Computed values

Calculations on B hopping between interstitial positions in VC (vanadium(IV) carbide) in Fm$\bar{3}$m (under 1 bar each of B2H6 and H2, as if the solution stayed dilute and no compound formed) with RPBE + harmonic transition-state theory on rescaled r2SCAN geometries and vibrations (remark: not checked against measurements; run without spin, though r2SCAN would give the crystal moments; beyond the dilute limit, so only a formal value) yield a log10 of the permeability in atoms/(m s) (800 °C) of 10.2.
With PBEsol + harmonic transition-state theory on rescaled r2SCAN geometries and vibrations, we obtain for O hopping between interstitial positions in MoP (molybdenum monophosphide) in P$\bar{6}$m2 (in the fastest direction, nearly isotropic, under 1 bar each of H2O and H2, as if the solution stayed dilute and no compound formed) (remark: not checked against measurements) a log10 of the permeability in atoms/(m s) (100 °C) of -47.0, a log10 of the permeability in atoms/(m s) (400 °C) of -16.7 and a log10 of the permeability in atoms/(m s) (800 °C) of -2.6.
Calculations on C hopping between interstitial positions in Ag (metallic silver) in Fm$\bar{3}$m (under 1 bar each of CH4 and H2, as if the solution stayed dilute and no compound formed) with r2SCAN+rVV10 + harmonic transition-state theory on rescaled r2SCAN geometries and vibrations (remark: the same calculation in r2SCAN missed its lab check on diffusivities) yield a log10 of the permeability in atoms/(m s) (100 °C) of -49.2, a log10 of the permeability in atoms/(m s) (400 °C) of -14.3 and a log10 of the permeability in atoms/(m s) (800 °C) of 2.1.
With RPBE + harmonic transition-state theory on rescaled r2SCAN geometries and vibrations, we obtain for N hopping between interstitial positions in AlTa$_{2}$C in P6$_{3}$/mmc (in the fastest direction, within the (001) plane, under 1 bar each of NH3 and H2, as if the solution stayed dilute and no compound formed) (remark: not checked against measurements; one saddle of the network is mostly a move of host atoms, with an assumed prefactor; beyond the dilute limit, so only a formal value) a log10 of the permeability in atoms/(m s) (100 °C) of -4.6, a log10 of the permeability in atoms/(m s) (400 °C) of 7.9 and a log10 of the permeability in atoms/(m s) (800 °C) of 13.9.
Calculations on O hopping between interstitial positions in WN (tungsten mononitride) in Pm$\bar{3}$m (at rest O takes a site of N and pushes that atom out, under 1 bar of O2, as if the solution stayed dilute and no compound formed) with RPBE + harmonic transition-state theory on rescaled r2SCAN geometries and vibrations (remark: not checked against measurements; the lowest interstitial has a host atom off its site, which may take a high barrier to reach; in the undisturbed crystal it would dissolve less, bind to vacancies much more strongly and perhaps move faster; one hop wasn't confirmed by a DFT saddle, so a barrier may be higher; a lower path may have been missed; reaching this path from the most stable site may cost more; beyond the dilute limit, so only a formal value) yield a log10 of the permeability in atoms/(m s) (100 °C) of -37.1, a log10 of the permeability in atoms/(m s) (400 °C) of -12.7 and a log10 of the permeability in atoms/(m s) (800 °C) of -1.3.
With RPBE + harmonic transition-state theory on rescaled r2SCAN geometries and vibrations, we obtain for P migration by the interstitial mechanism in RuO2 in P42/mnm (in the fastest direction, within the (001) plane, under 1 bar of P2, as if the solution stayed dilute and no compound formed) (remark: not checked against measurements; run without spin, though r2SCAN would give the crystal moments; one saddle of the network is mostly a move of host atoms, with an assumed prefactor; a lower path may have been missed; beyond the dilute limit, so only a formal value) a log10 of the permeability in atoms/(m s) (100 °C) of -1.2.
With r2SCAN+rVV10 + harmonic transition-state theory on rescaled r2SCAN geometries and vibrations, we obtain for Cl hopping between interstitial positions in V$_{2}$AlC (vanadium aluminium carbide) in P6$_{3}$/mmc (in the fastest direction, within the (001) plane, under 1 bar of Cl2, as if the solution stayed dilute and no compound formed) (remark: not checked against measurements; one saddle of the network is mostly a move of host atoms, with an assumed prefactor) a log10 of the permeability in atoms/(m s) (100 °C) of -50.3, a log10 of the permeability in atoms/(m s) (400 °C) of -20.2 and a log10 of the permeability in atoms/(m s) (800 °C) of -6.1.
With RPBE + harmonic transition-state theory on rescaled r2SCAN geometries and vibrations, we obtain for I hopping between interstitial positions in RhSi (rhodium monosilicide) in Pnma (at rest I takes a site of Si and pushes that atom out, in the fastest direction, along [010], under 1 bar each of HI and H2, as if the solution stayed dilute and no compound formed) (remark: not checked against measurements; the lowest interstitial has a host atom off its site, which may take a high barrier to reach; the small cell strains the interstitial, raising its energy; the small cell strains the saddle, raising its energy; one saddle of the network is mostly a move of host atoms, with an assumed prefactor; a lower path may have been missed) a log10 of the permeability in atoms/(m s) (100 °C) of -100.0, a log10 of the permeability in atoms/(m s) (400 °C) of -47.9 and a log10 of the permeability in atoms/(m s) (800 °C) of -23.7.
With PBEsol + harmonic transition-state theory on rescaled r2SCAN geometries and vibrations, we obtain for O migration by the interstitial mechanism in ZrSi2 in Cmcm (in the fastest direction, along [100], under 1 bar each of H2O and H2, as if the solution stayed dilute and no compound formed) (remark: not checked against measurements; an unconverged hop may be higher) a log10 of the permeability in atoms/(m s) (100 °C) of -5.9, a log10 of the permeability in atoms/(m s) (400 °C) of 5.8 and a log10 of the permeability in atoms/(m s) (800 °C) of 11.4.